{"compound": "cubic Laves phase Cu2Mg", "system": "under 5 GPa", "method": "RPBE", "wavenumber of the lowest-lying optical phonon at the Brillouin zone centre (negative if imaginary) [1/cm]": 112.5}
{"compound": "rhombohedral HgCdSTe", "space_group": "R3m, rhombohedral", "method": "GGA-PBE", "wavenumber of the lowest-lying optical phonon at the Brillouin zone centre (negative if imaginary) [1/cm]": 22.82}